Computed values

We ran HSE06+D3 on Li₂Mg₂S₃ in P6₃/mmc, hexagonal and found that its cell volume per atom is 16 Å^3/atom.